r2SCAN+rVV10 gives the etch step (*O)Si(OH)3 + H2O(g) + NH3(g) → *OH + NH3(g) + Si(OH)4(g) (H2O breaking the last Si-O back bond, with NH3 as the proton's relay; once the site has reacted with 1 H2O) on low-quartz SiO2 (0001) surface covered with geminal silanols at 9.7 OH groups per nm² (in-plane cell area of 1.44 nm²) a zero-point contribution to the activation barrier measured from the adsorbed reactant of -0.04 eV, a ZPE correction to the transition-state energy relative to the separated reactants of 0.17 eV and a zero-point vibrational energy (ZPVE) correction to the coadsorption energy of the two unreacted molecules of 0.20 eV. r2SCAN+rVV10 gives the reaction H2O(g) → OH* + H* (dissociative adsorption) at the two atoms of the upper terrace's last dimer (bare Si and bare Si) on clean stepped Si(001)-2×1 with rebonded SB steps (surface supercell of 4.73 nm²) (remark: the steps were kept buckled, though a level form with spins is lower in some methods) a ZPE contribution to the surface reaction barrier Ea, referenced to the adsorbed reactant of -0.14 eV, a zero-point energy correction to the transition-state energy relative to the separated reactants of -0.05 eV, a zero-point correction to E_ads before reaction of 0.09 eV and a ZPE correction to the reaction energy, separated reactants → product of 0.02 eV.